DFT results

We ran r2SCAN+rVV10 on a neutral Al atom on In's site in clean (110)-oriented InP surface (1.47 nm² cell) and found that its average Al–host bond length in the topmost atomic layer is 2.34 angstrom, its bond length averaged over all bonds from a second-atomic-layer Al atom to the host lattice is 2.40 angstrom, its mean distance from Al in the third atomic layer to its bonded host neighbours is 2.40 angstrom, its mean Al-host bond length, fourth atomic layer is 2.40 angstrom and its average Al–host bond length for Al in the sixth atomic layer is 2.40 angstrom.

When a neutral Al atom on Si's site in clean Si(001)-2×1, strained by +1.5% in its plane (2.44 nm² cell) is calculated with r2SCAN+rVV10 (remark: a bare dimer is flat rather than buckled in some state; on this stretched face a flat dimer may be lower), the mean Al–host bond length in the ninth atomic layer is 2.43 angstrom.

When a neutral Al atom on C's site in H-covered diamond (111) surface (0.88 nm² cell) is calculated with r2SCAN+rVV10, the average Al–host bond length in the topmost atomic layer is 1.91 angstrom, the bond length averaged over all bonds from a second-atomic-layer Al atom to the host lattice is 1.84 angstrom and the average Al–host bond length in the top atomic layer with the site's H removed is 1.80 angstrom.